Calculated properties

compound	space group	case	method	remark	result
BiSbTe3	P2/m, #10	uniaxial strain ∥ [010]: +3%	PBE+D3	doubtful	strain energy E_s 4.847 meV/atom
ordered NbSe0.5Te1.5	-	atomically thin sheet, ε_xx = +1.6%, other strain components zero, x ∥ shortest lattice vector	PET-OMAD-S (machine-learned potential)	-	strain energy E_s 1.695 meV/atom; 2D uniaxial stress σ (positive in tension) 0.824 N/m
Hf2IrAgSn2	R3m, #160	uniaxial strain ∥ [1-100]: +0.8%	PET-OMat-S+D3(BJ) (machine-learned potential)	-	strain energy E_s 0.595 meV/atom; σ (uniaxial, tension positive) 1.119 GPa
AgAlS2 (silver aluminum disulfide)	P3m1, #156	under uniaxial strain of +2% in the [1-100] direction, other dimensions fixed	PBE+D3(BJ)	-	strain energy E_s 2.856 meV/atom; σ (uniaxial, tension positive) 2.473 GPa
MnNiP	P-62m, #189	ε_biax = +0.8% in the (0001) plane	PET-OMat-S (machine-learned potential)	-	strain energy E_s 1.027 meV/atom; average in-plane stress (σ_xx + σ_yy)/2 (tensile > 0) 1.849 GPa
WSSe	Cm, #8	uniaxial strain ∥ [010]: +3%	PET-OMAD-S+D3(BJ) (machine-learned potential)	-	strain energy E_s 10.10 meV/atom; σ (uniaxial, tension positive) 6.106 GPa
SnSi7C8	Pm	+1.5% biaxial strain in the (001) plane	PET-OMAD-S (machine-learned potential)	-	strain energy E_s 7.697 meV/atom; average in-plane stress (σ_xx + σ_yy)/2 (tensile > 0) 7.304 GPa
ordered Hf0.25Ti0.75O2	Cm, #8	sheared by +1.2% between the [001] and [010] axes	GFN1-xTB (tight binding)	-	strain energy E_s 0.083 meV/atom; shearing stress 0.488 GPa
In3NPAs	Imm2, #44	sheared by +2.25% between the [010] and [001] axes	PBEsol	-	strain energy E_s 1.368 meV/atom; shearing stress 0.868 GPa
MoCrB4	P6/mmm, #191	uniaxial strain ∥ [1-100]: +1.5%	SevenNet-l3i5 (machine-learned potential)	-	strain energy E_s 2.003 meV/atom; σ (uniaxial, tension positive) 5.078 GPa
Ba2SrTi3O9	Pm, #6	ε_biax = +1.2% in the (001) plane	r2SCAN	-	strain energy E_s 1.924 meV/atom; average in-plane stress (σ_xx + σ_yy)/2 (tensile > 0) 2.210 GPa
InAl3O6	Cm	+2.4% biaxial strain in the (010) plane, other dimensions held	PBEsol	-	strain energy E_s 14.30 meV/atom; average in-plane stress (σ_xx + σ_yy)/2 (tensile > 0) 8.846 GPa